DFT results

When the reaction Rh(cod)(Cp)* → Rh(Cp)* + cod* on Rh(111) precovered with 10.2 H per nm² (1.57 nm² cell, cod: 1,5-cyclooctadiene) is calculated with harmonic transition-state theory on RPBE//rev-vdW-DF2 (remark: DFT didn't follow the whole path; may be too fast, as any rise to the separated fragments isn't counted; the reactant is unbound in this method, so this means little), the log10 of the forward rate constant in s⁻¹ (200 °C) is -6.1, the log10 of the forward rate constant in s⁻¹ (300 °C) is -2.6 and the log10 of the forward rate constant in s⁻¹ (400 °C) is -0.2.